Computed values

PET-OMat-S (machine-learned potential) gives monoclinic La3SbBiAs in C2/c, monoclinic a transverse wave speed c_T in a polycrystalline solid of 2.048 km s⁻¹ and a Θ_D (elastic) of 209.8 K.
GGA-PBEsol predicts that rhombohedral LuNiF6 in R-3, rhombohedral has a transverse wave speed c_T in a polycrystalline solid of 1.703 km s⁻¹ and a Θ_D (elastic) of 230.4 K.
GGA-PBEsol predicts that Ca6Te2S3Se in C2 has a transverse wave speed c_T in a polycrystalline solid of 3.036 km s⁻¹ and a Θ_D (elastic) of 339.2 K.
GGA-PBEsol predicts that HfTiCoNi in Amm2 has a transverse wave speed c_T in a polycrystalline solid of 1.790 km s⁻¹ and a Θ_D (elastic) of 248.7 K.